Computed values

- orthorhombic TaZrY<sub>2</sub>As<sub>2</sub> [Immm]: WC (remark: doubtful: it includes the strain energy of another functional's geometry) formation energy referenced to the I4/mmm phases of YZrAs and YTaAs 16.24 meV/atom